DFT results

indium(I) tetrafluoroborate [I4̄2m, No. 121] by DFT-PBEsol => harmonic average of the effective mass of holes over crystal directions 3.100 mₑ, polycrystalline shear modulus in the Voigt-Reuss-Hill approximation 2.91 GPa, VRH Young's modulus 8.28 GPa, C11 20.41 GPa, C12 19.17 GPa
AgBGeO4 [I-4] by DFT-PBEsol (remark: doubtful) => harmonic average of the effective mass of holes over crystal directions 2.000 mₑ
ordered Ga₀.₈Al₀.₂N [R3m, No. 160] by SCAN+rVV10 => harmonic average of the effective mass of holes over crystal directions 0.472 mₑ
RbIrTe₂ (rubidium iridium telluride) [P3̄m1, No. 164] by DFT-r2SCAN => harmonic average of the effective mass of holes over crystal directions 1.291 mₑ
MgCdHg₂S₄ (magnesium cadmium mercury sulfide) [Cm, No. 8] by DFT (LDA) => harmonic average of the effective mass of holes over crystal directions 0.129 mₑ
SrAl₂P₂ (strontium aluminum phosphide) [R3̄m, No. 166] by OFR2 (remark: doubtful: the gap is so narrow that the bands may be inverted) => harmonic average of the effective mass of holes over crystal directions 0.215 mₑ
Li₄PbSb₂ (lithium lead antimonide) [R3̄m, No. 166] by SCAN+rVV10 (remark: doubtful: the cell isn't fully relaxed) => harmonic average of the effective mass of holes over crystal directions 0.343 mₑ
KCsTeBr₄I₂ [I4̄m2, No. 119] by DFT (LDA) => harmonic average of the effective mass of holes over crystal directions 1.107 mₑ, highest Γ-point phonon frequency of the simulation cell 199.9 cm-1
Ga₅NAs₄ [I4̄, No. 82] by DFT-PBEsol => harmonic average of the effective mass of holes over crystal directions 0.074 mₑ, polycrystalline shear modulus in the Voigt-Reuss-Hill approximation 49.09 GPa, VRH Young's modulus 123.0 GPa, C11 138.6 GPa, C12 49.09 GPa
Zn4S3Te [Cm] by DFT-r2SCAN (remark: doubtful) => harmonic average of the effective mass of holes over crystal directions 0.375 mₑ
In₂ZrN₂ (indium zirconium nitride) [R3̄m, No. 166] by r2SCAN+D3(BJ) => harmonic average of the effective mass of holes over crystal directions 0.152 mₑ
LiMgTlO₃ (lithium magnesium thallium oxide) [Imm2, No. 44] by DFT-r2SCAN => harmonic average of the effective mass of holes over crystal directions 1.854 mₑ